Calculated properties

formula	system	functional	remark	⟨d(OH–cation)⟩ for OH shared by 3 cations (lower-vacuum-level surface) [Å]	average Bader charge of OH bonded to 3 cations on the surface with the lower vacuum level [e]
isolated slab with 8 metal-atom layers built from bulk non-polar Pbcn Hf₀.₅Zr₀.₅O₂ in the (101) orientation	4.9 x 5.7 x 5.2 Å reference cell for hkl, interleaved Hf and Zr planes, top and bottom surfaces each with 2 H₂O adsorbed per 41 Å² cell	r²SCAN+rVV10	not checked against measurements; it may have no barrier to the lower form; sensitive to the arrangement of H; only metastable	2.30	-0.70